First-principles data

compound & symmetry & system & theory & remark & result \\
\hline
α-quartz SiO2 & P3221 & magnesium atom occupying a silicon lattice site next to a carbon atom occupying an oxygen lattice site, in its lowest form at each charge & HSE06 & the spin is unsure; depends on the cell's size; its two charges lie on unlike sites or axes; not checked against measurements & pressure coefficient of the (0/-1) transition level relative to the valence band maximum 62 meV/GPa; d[EC − ε(0/-1)]/dP 43 meV/GPa \\
Ir & Fm-3m & Si-O complex (substitutional Si and off-center substitutional O on two Ir sites), 108-site supercell, 4.53 Å apart, on lattice sites 3.85 Å apart, sharing no host neighbours, O beside 3 Ir & r2SCAN & this method missed its lab check on indium's pairs in Cu and Ag; may include binding to the vacancy beside O; the interaction reaches far, so further shells and periodic images may matter & E_bind (> 0 attractive, < 0 repulsive) -0.125 eV \\
an intermediate of the gas-phase ligand exchange AlF3 + In(CH3)3 → Al(CH3)F2 + In(CH3)2F & - & singlet, with both the old and the new bonds & ωB97M-V//ωB97X-D3(BJ) & not checked against measurements & enthalpy at 298 K with respect to the infinitely separated reactants -131.2 kJ mol⁻¹ \\
amorphous In-Ga-O with In:Ga = 3:1 & - & O atom (bonded to 3 In; 3.02 Å from the defect) at an O vacancy holding two H (charge +2; as one H on metal and a hydroxyl; the missing O was bonded to 3 In and 1 Ga; nearest metals In at 2.1 Å, Ga at 2.2 Å, In at 2.2 Å, In at 2.5 Å and In at 3.4 Å) & HSE06 on r2SCAN geometries & such values missed their lab check; a learned potential made the glass & oxygen-17 quadrupolar coupling C_Q 5.03 MHz \\
reaction ScCp2* → Sc(cyclo[CCHCHCHCH])(Cp)* + H* on Sc/Si-terminated ScSi(010) (axes c < a < b) & - & - & harmonic transition-state theory on r2SCAN+rVV10//rev-vdW-DF2 & the same calculation in rev-vdW-DF2 missed its lab check on barriers & log₁₀ of the forward rate constant kf (s⁻¹) at 200 °C 6.8; log₁₀ of the forward rate constant kf (s⁻¹) at 300 °C 7.9; log₁₀ of the forward rate constant kf (s⁻¹) at 400 °C 8.7; log10 of the reverse rate constant in s⁻¹ at 300 °C, per site at unit coverages 4.0 \\
a-In–Ga–Zn–O with cation ratio In:Ga:Zn = 1:3:6 & - & Zn atom (neighbours O at 1.98, 1.99, 2.07 and 2.30 Å; H at 1.65 Å; nearest metal Zn at 2.61 Å; 1.65 Å from the defect) at interstitial H (charge -1; as H on metal; nearest metals Zn at 1.7 Å, Zn at 1.7 Å, Ga at 2.9 Å, Zn at 3.1 Å and Ga at 3.4 Å) & r2SCAN & not checked against measurements; a learned potential made the glass; usually not the lowest form at this charge; without the cell's charged background, about 0.2 eV higher per unit of positive charge; with the core hole its sign may differ & Zn 1s binding energy shift without final-state effects, relative to the Zn average in the defect-free film 0.10 eV; initial-state chemical shift of the Zn 1s XPS binding energy from the same atom's defect-free value -0.07 eV \\
cubic Sc2O3 & - & vacant oxygen site next to a nitrogen atom occupying an oxygen lattice site, in its lowest form at each charge & HSE06 & not checked against measurements & charge-state +1 relaxation volume, Fermi level pinned to the valence band edge 3.8 Å3; charge-state +1 relaxation volume, Fermi level pinned to the conduction band edge 5.1 Å3; minimum dE_f/dε over defect orientations for biaxial tensile strain in the (001) plane, q = +1, EF at the VBM -65 meV/%; (dE_f/dε_∥)_max over orientations, (001) biaxial strain, tension positive, q = +1, EF = E_VBM -18 meV/%; rate of change of the formation energy with uniaxial-stress tensile strain along [110], q = +1, Fermi energy at the valence band edge, lowest value over orientations -45 meV/%; strain coefficient of the formation energy (tension positive) for uniaxial loading along [110] with free lateral relaxation, most positive over orientations, charge +1, Fermi level at EV 31 meV/% \\
a-In–Ga–Zn–O with cation ratio In:Ga:Zn = 3:2:1 & - & In atom (bonded to 7 O at 2.03 to 2.59 Å), defect-free, quenched sample 4 & r2SCAN with semicore states & such values missed their lab check, which had only other elements; a learned potential made the glass & nuclear quadrupole interaction constant C_Q(¹¹⁵In) -293 MHz \\
amorphous form of Ga2O3 & - & H atom (neighbours Ga at 1.68 Å (which has 3 O), Ga at 1.71 Å (3 O); nearest O at 2.48 and 2.65 Å) at an O vacancy holding one H (charge +1; as H on metal; the missing O was bonded to 3 Ga; nearest metals Ga at 1.9 Å, Ga at 1.9 Å, Ga at 2.2 Å, Ga at 3.2 Å and Ga at 3.4 Å) & r2SCAN & such values missed their lab check, which had only other elements; a learned potential made the glass & nuclear quadrupole coupling constant C_Q of ²H 0.075 MHz; EFG tensor asymmetry 0.39 \\
pristine RuAl(110) & - & surface Ru atom (bonded to 6 Al and 4 Ru, and to 2 C and Co of the adsorbate; 0.2 Å above the adsorbate-free surface's top heavy atom; one of 2 alike) beside intact adsorbed CoCp2, coverage 1.00 per nm² & r2SCAN on r2SCAN+rVV10 geometries & partly dissociated, with a bond stretched by over 18%; may be in another magnetic state; at best metastable, as a reacted form is lower & ground-state Bader charge of Ru -1.21 e; final-state Bader charge of Ru, including the core-hole charge -1.14 e \\
reaction RhCp(CO)2* + O* → RhCp(CO)* + CO2* on Rh(211) precovered with 7.9 O per nm² & - & 1.78 nm² cell & harmonic transition-state theory on RPBE//rev-vdW-DF2 & the layer rearranges into a higher form than its reference, and a lower one may exist; an adsorbate's ring lies on the surface, and has nearly left its metal; the barrier may be too low, as DFT didn't follow the whole path; may be too fast, as any rise to the separated fragments isn't counted & base-10 logarithm of the per-site forward rate constant in s⁻¹ at 200 °C and unit coverages -1.0; base-10 logarithm of the per-site forward rate constant in s⁻¹ at 300 °C and unit coverages 1.5; base-10 logarithm of the per-site forward rate constant in s⁻¹ at 400 °C and unit coverages 3.3 \\
gas-phase reaction Al(CH3)3 + Si(NH2)(OSiH3)3 → Al(NHSi(OSiH3)3)(CH3)2 + CH4 & - & second reactant: a molecular model of an amino group on oxide; surface modeled: silicon oxynitride & ωB97X-D3(BJ) & the new group bends back onto the metal, which a surface may not allow & ΔZPE of reaction 3.3 kJ mol⁻¹ \\
amorphous In-Ga-O with In:Ga = 1:1 & - & O atom (bonded to 4 In; to 5 In without the defect; 3.68 Å from the defect) at an O vacancy holding one H (charge -1; as H on metal; the missing O was bonded to 3 In and 1 Ga; nearest metals Ga at 1.9 Å, In at 2.4 Å, In at 2.6 Å, In at 2.7 Å and In at 3.1 Å) & HSE06 on r2SCAN geometries & such values missed their lab check; a learned potential made the glass; it may ionize in a larger cell; metals trap two of the electrons, and in HSE06 such forms are almost never as stable as charge +1; includes a lasting rearrangement of the glass & oxygen-17 quadrupolar coupling C_Q 1.79 MHz \\
H2 adsorbed on bare rutile SnO2(110) & - & coverage 0.78 per nm², intact & ωB97M-V//r2SCAN+rVV10 & depends on the slab's thickness; at best metastable, as a reacted form is lower in r2SCAN+rVV10 & adsorption energy, defined as E(adsorbate/surface) − E(surface) − E(free adsorbate) -0.26 eV \\
Si-terminated HfSi(210) slab with SiFI3 adsorbed (bulk axes b < c < a) & - & - & rev-vdW-DF2 & an adsorbate has partly split; some starts fell apart, so it may be short-lived & minimum Si-Si bond length between adsorbate and surface 2.78 angstrom; d_min(I–Hf), adsorbate I to surface Hf 2.84 angstrom; F–Si bond distance in the adsorbate 1.63 angstrom; longest Si–I bond in the adsorbed species 3.04 angstrom \\
NiSi2 & Fm-3m & fluorine at an interstitial site, under 1 bar of F2, if no compound forms & r2SCAN & not checked against measurements; beyond the dilute limit, so only a formal value & log10 of the fluorine solubility (atoms per host atom) at 100 °C -0.4 \\
ordered In0.25Al0.75P & P-43m & vanadium atom occupying an aluminum lattice site, an ordered alloy & DD-RSH-CAM & this method missed its lab check on levels & luminescence band width at room temperature for capture of a hole by the defect with charge -1 0.28 eV \\
B3-type Zn0.67Mg0.33O:Zr with cation-site occupancies of 2.08% Zr and 2.08% compensating vacancies & - & stress-free, one quasi-random Zn30Mg16ZrO48 cell & r2SCAN & not checked against measurements & lattice parameter a 4.567 angstrom \\
NiSi & Pnma & iridium atom occupying a nickel lattice site & r2SCAN & not checked against measurements & solution energy of Ir relative to bulk Ir and bulk Ni -0.57 eV \\
intermediate complex in the ligand exchange HfHI3 + BH3 → HfH2I2 + BH2I in the gas phase & - & singlet, with both the old and the new bonds & r2SCAN-D4//ωB97X-D3(BJ) & not checked against measurements & enthalpy at 298 K with respect to the infinitely separated reactants -104.9 kJ mol⁻¹ \\
reaction Al(CH3CH(CH2)CH3)2(Me-amd)* → Al(CH3CH(CH2)CH3)2* + Me-amd* on Al-terminated NiAl(100) & - & Me-amd: N,N'-dimethylacetamidinate & r2SCAN+rVV10//rev-vdW-DF2 & the same calculation in rev-vdW-DF2 missed its lab check & activation barrier relative to the adsorbed reactant 0.73 eV; ETS relative to the gas-phase reactant -2.63 eV \\
HfZrO4 & Pc & Si on Hf's site next to a vacancy of O, on the O site with 2 Hf + 1 Zr neighbours at a mean 2.11 Å, net spin 1 μB at charge -1 and 0 μB at charge -2 & DD-r2SCAN & it has rearranged away from the named sites; a lower electronic state was found; such barriers missed their lab check, and real ones can be far lower & height of the crossing point above the initial-state minimum in the configuration coordinate diagram, electron capture at q = -1 0.01 eV; Marcus barrier height for electron trapping at the defect with charge -1 0.00 eV \\
a-In–Ga–Zn–O with cation ratio In:Ga:Zn = 1:1:4 & - & O atom (bonded to 2 In and 1 Ga; 3.29 Å from the defect) at an O vacancy holding one H (charge -1; as H on metal; the missing O was bonded to 1 In and 3 Zn; nearest metals Zn at 1.7 Å, Zn at 1.9 Å, Zn at 2.0 Å, In at 2.4 Å and Zn at 3.6 Å) & LAK on r2SCAN geometries & such values missed their lab check; a learned potential made the glass; it may ionize in a larger cell; metals trap two of the electrons, and in HSE06 such forms are almost never as stable as charge +1; includes a lasting rearrangement of the glass & oxygen-17 quadrupolar coupling C_Q 3.65 MHz \\
Cu & Fm-3m & Pt solute atom at the (100) surface, unreconstructed, with the step along [011], on the vicinal (9 -1 1) surface with terraces 11.4 Å wide, one Pt per 7.6 Å of step & PBEsol & the same calculation in r2SCAN+rVV10 missed its lab check & E_terrace − E_step (total energies at the most stable site of each kind, positive if the step is preferred) 0.26 eV; step energy change Δβ per unit length (Pt moved from terrace to step) -34 meV/Å; log₁₀ of the step/terrace Boltzmann population ratio per site at 25 °C (lowest-energy site of each, dilute limit) 4.4; log₁₀ of the step/terrace Boltzmann population ratio per site at 200 °C (lowest-energy site of each, dilute limit) 2.8; log₁₀ of the step/terrace Boltzmann population ratio per site at 400 °C (lowest-energy site of each, dilute limit) 2.0 \\